Calculated properties

We ran r2SCAN meta-GGA on In3S4 (space group C2/m) and found that its B_0 is 50 GPa. We ran r2SCAN+U on Nb3V5O20 (space group P4/n) and found that its magnetic moment per atom is 0.00 μ_B/atom. When IrP2 (space group Pbca) is calculated with HSE06 hybrid DFT, the theoretical minimum direct energy gap is 1.64 eV. When Ge2ON2 (space group Amm2) is calculated with HSE06 hybrid DFT, the theoretical E_g is 4.25 eV.